Simulation summary

According to PBEsol ΔSCF on r²SCAN+rVV10 geometries, a surface O atom (bonded to H and Hf, and to C of the adsorbate; 0.8 Å above the adsorbate-free surface's top heavy atom) beside intact adsorbed HCHO on HfO₂ (amorphous, 6.7 surface OH per nm²) (surface coverage 0.84 nm⁻²) (remark: its lab check passed, but had no case like this; one small patch, and a learned potential made the glass; at best metastable, as a reacted form is lower; a bond of the surface opens) has a core-level O 1s binding energy (from the vacuum level of the adsorbate-free surface, calibrated to one measured line) of 538.41 eV and a core-level O 1s binding-energy shift (relative to the substrate's own line) of 3.90 eV.
At the HSE06 hybrid DFT level, Al on Si's site next to a vacancy of O in ZrSiO4 in I41/amd (charge 0, spin 1/2, about Cs symmetry, nucleus: O with 1 Al at 1.72 Å and 2 Zr at 2.05 to 2.22 Å, 1.72 Å from the atom with the most spin, mean of 2 alike) shows an isotropic ¹⁷O hyperfine coupling a of -13.7 MHz, an axial ¹⁷O hyperfine coupling b (A∥ = a + 2b) of -3.53 MHz, a quadrupole coupling eQVzz/h of ¹⁷O of 1.56 MHz, a field-gradient asymmetry η of 0.14, a net spin on the atom (in its Voronoi cell) of 0.022 electrons and a net s spin on the atom (in its PAW sphere) of 0.002 electrons.